DFT results

With r2SCAN+rVV10, we obtain for the etch step (*N)2(*NH)Sn(NH2) + HF(g) + H2O(g) → (*N)2(*NH)SnF + H2O(g) + NH3(g) (HF replacing NH2, with H2O as the proton's relay; Sn in place of the reacting Si atom) on β-Si₃N₄(0001) slab capped with 6.0 NH₂/nm² and 6.0 NH/nm² (1.50 nm² slab model) an outward dipole difference per cell, μ_final − μ_initial, between the surfaces after and before the step, with any gaseous product desorbed of -0.25 e Å. With r2SCAN+rVV10, we obtain for the etch step (*Ge)SiHF2 + HF(g) → *GeH + SiHF3(g) (HF breaking the last Si-Ge back bond) on (111) surface of germanium with every outermost atom terminated by a single hydrogen atom (1.25 nm² slab model) a change in outward dipole moment per cell from the initial surface to the transition state of -0.07 e Å, a q_Hirshfeld(reacting Ge, TS) of 0.01 e, a q_Hirshfeld(reacting Si, TS) of 0.45 e, a q_Hirshfeld(reacting F, TS) of -0.15 e, a q_Hirshfeld(reacting H, TS) of 0.04 e and an outward dipole difference per cell, μ_final − μ_initial, between the surfaces after and before the step, with any gaseous product desorbed of 0.14 e Å. Calculations on the etch step (*Si)2(*SiH)SiH + H2O2(g) → (*Si)2SiH(OH) + *SiH(OH) (H2O2 breaking the Si-Si dimer bond; biaxially strained by +2%) on Si(100)-(2×1), with one H on each dimer atom (1.23 nm² cell) with r2SCAN+rVV10 yield an outward dipole difference per cell, μ_final − μ_initial, between the surfaces after and before the step, with any gaseous product desorbed of 0.06 e Å. With r2SCAN+rVV10, we obtain for the etch step (*O)SiF3 + CH3F(g) → *OCH3 + SiF4(g) (CH3F breaking the last Si-O back bond; once the site has reacted with 2 HF) on (101) surface of α-cristobalite SiO₂ with a single-silanol density of 4.9 nm⁻² (1.63 nm² slab model) an outward dipole difference per cell, μ_final − μ_initial, between the surfaces after and before the step, with any gaseous product desorbed of 0.40 e Å. Calculations on the etch step *Al + *NH2 + HF(g) → *Al-F + NH3(g) (HF turning NH2 into NH3) on AlN(0001) with 0.75 ML NH₂ and 0.25 ML NH₃ on the top-layer Al sites (1.00 nm² slab model) with r2SCAN+rVV10 (remark: the polar slab has an unscreened field) yield an outward dipole difference per cell, μ_final − μ_initial, between the surfaces after and before the step, with any gaseous product desorbed of -0.10 e Å. Calculations on the etch step (*Ge)SiCl3 → *GeCl + SiCl2(g) (SiCl2 leaving; once the site has reacted with 2 HCl) on (100) surface of Si₀.₅Ge₀.₅ in the 2×1 reconstruction with one Cl at each end of every dimer (Si site with initial bond lengths Si–Cl 2.03, 2.03, 2.04 Å and Si–Ge 2.43 Å, 2.03 and 2.43 Å bonds cleaved, 1.22 nm² cell) with r2SCAN+rVV10 (remark: includes the strain of a crowded layer; one random arrangement of the alloy) yield a change in outward dipole moment per cell from the initial surface to the transition state of -0.25 e Å, a q_Hirshfeld(reacting Ge, TS) of 0.11 e, a q_Hirshfeld(reacting Si, TS) of 0.18 e and a q_Hirshfeld(reacting Cl, TS) of -0.06 e. Calculations on the reaction AlMe3 → AlMe2* + Me* (dissociative adsorption) on bare α-Al2O3(0001) (lateral cell size 1.37 nm²) with r2SCAN+rVV10 (remark: the path is probably at a poor site) yield a change in the cell's outward dipole (with the products adsorbed, from the surface before the step) of -0.41 e Å. Calculations on the etch step (*C)3Si(OH) + HCl(g) → (*C)3SiCl + H2O(g) (HCl replacing OH) on OH/4H-SiC(0001) (1 OH per surface Si site) (0.98 nm² slab model) with r2SCAN+rVV10 (remark: on the hexagonally stacked one of this polytype's two terraces) yield an outward dipole difference per cell, μ_final − μ_initial, between the surfaces after and before the step, with any gaseous product desorbed of -0.09 e Å. With r2SCAN+rVV10, we obtain for the etch step *Ta + *OH + HF(g) → *Ta-F + H2O(g) (HF turning OH into H2O) on amorphous Ta₂O₅ slab terminated with OH at an areal density of 4.7 nm⁻² (at a site with one Ta that starts bonded to O at 1.88, O at 1.93, O at 1.98, O at 2.01, O at 2.02 and O at 2.14 Å, 1.27 nm² cell) (remark: one patch of a glass that a learned potential made; the surface is metastable, as it has a lower form) an outward dipole difference per cell, μ_final − μ_initial, between the surfaces after and before the step, with any gaseous product desorbed of -0.22 e Å. With r2SCAN+rVV10, we obtain for the etch step *Zr + *OH + HBr(g) → *Zr-Br + H2O(g) (HBr turning OH into H2O) on hydroxylated monoclinic ZrO2(-111), with 2.3 terminal OH, 2.3 bridging OH and 2.3 H2O per nm² (1.33 nm² slab model) an outward dipole difference per cell, μ_final − μ_initial, between the surfaces after and before the step, with any gaseous product desorbed of -0.22 e Å. With r2SCAN+rVV10, we obtain for a neutral Sn atom on Si's site in biaxially strained H-passivated Si(001)-2×1 (ε = −3.0%) (lateral cell size 2.22 nm²) a change in the cell's outward dipole (with Sn in the top atomic layer, from the slab with Sn in the ninth atomic layer) of 0.01 e Å, a change in the cell's outward dipole (with Sn in the second atomic layer, from the slab with Sn in the ninth atomic layer) of 0.01 e Å, a change in the cell's outward dipole (with Sn in the third atomic layer (between the dimer rows), from the slab with Sn in the ninth atomic layer) of 0.01 e Å, a change in the cell's outward dipole (with Sn in the third atomic layer (under a dimer row), from the slab with Sn in the ninth atomic layer) of -0.02 e Å, a change in the cell's outward dipole (with Sn in the fourth atomic layer (between the dimer rows), from the slab with Sn in the ninth atomic layer) of 0.00 e Å and a change in the cell's outward dipole (with Sn in the fourth atomic layer (under a dimer row), from the slab with Sn in the ninth atomic layer) of -0.02 e Å. With r2SCAN+rVV10, we obtain for a neutral Y atom on Al's site in H-covered AlN(0001)-2×2 with N adatoms (1.00 nm² cell) a change in the cell's outward dipole (with Y in the top atomic layer (a covered site), from the slab with Y in the fifth atomic layer) of -0.33 e Å, a change in the cell's outward dipole (with Y in the top atomic layer (a site that bears an adatom), from the slab with Y in the fifth atomic layer) of 0.20 e Å and a change in the cell's outward dipole (with Y in the third atomic layer, from the slab with Y in the fifth atomic layer) of 0.07 e Å.